DFT results

Formula; Symmetry; Theory; Result
CuPt2Ir; Cmmm, no. 65; r2SCAN meta-GGA; "lightness (L*) 88; redness (a*) 1; colour coordinate b* 5; C* value in CIELAB color space 5"
PuHgTl2Se4; P2/m, no. 10; r2SCAN+rVV10; conduction-band effective mass 8.30 m0
Rb4Mn3SnCl12; Im-3m; r2SCAN+U+rVV10; "Sn 5p orbital occupancy per atom 1.4; Cl 3p orbital occupancy per atom 5.7; VBM-referenced center of mass of the occupied Cl 3p partial DOS -3.12 eV"
Er2Cs3I9; P63/mmc, no. 194; r2SCAN+rVV10; "n-type DOS effective mass 0.78 m0; effective conduction band density of states (300 K) 1.7e+19 cm⁻³; spacing of the two lowest CBs 0.00 eV; hole effective mass mh* 1.8 m0; density of states effective mass of holes 2.0 m0; effective density of states in the valence band at 300 K 7e+19 cm⁻³"